{"formula": "BeO", "sg": "P42/mnm", "case": "Se substituting for Be, 3.12% Se", "xc": "DSH", "calculated largest gap near EF [eV]": 5.314, "calculated energy gap between occupied and unoccupied states [eV]": 5.314, "experiment": "undoped BeO (P63mc): band gap = 10.59 eV (ground-state structure, not zinc-blende; at Γ)"}
{"formula": "Mg2Al2S2Se3", "sg": "P-3m1, trigonal", "xc": "HSE06+D3", "cell volume per atom [Å^3/atom]": 22}
{"formula": "Ta2Mo", "sg": "I4/mmm", "case": "(110) surface, 6.8 Å film", "xc": "rMS-RPBEl", "remark": "doubtful: it includes the strain energy of another functional's geometry", "surface formation energy [J m-2]": 2.7}
{"formula": "HfZr2Co", "sg": "Cmc2_1, orthorhombic", "xc": "HSE12s", "cell volume per atom [Å^3/atom]": 20}